{"formula": "gas-phase dissociation MeNH2 → NHMe + H", "case": "parent molecule: methylamine", "xc": "CCSD(T)//ωB97X-D3(BJ)", "remark": "not checked against measurements", "bond strength (BDE, 0 K) [eV]": 4.21}